First-principles data

Q: What does B3LYP-D4/C-PCM give for TS2 for aqueous In–As hydrolysis of In(OH)2(H2O)-AsH2 (InAs cluster model) by H2O (4 further explicit waters, in pure water, hydrolysis; at this point: In-As breaks)?
A: The d(In–As) for the bond to the leaving group is 3.515 Å and the imaginary frequency magnitude is 41 cm^-1.